Calculated properties

Compound; Space group; Functional; Average DOS within approximately ±0.2 eV of the Fermi level [states/eV per atom]
AlAg2Ba; No. 194; HSE03+SOC; 0.501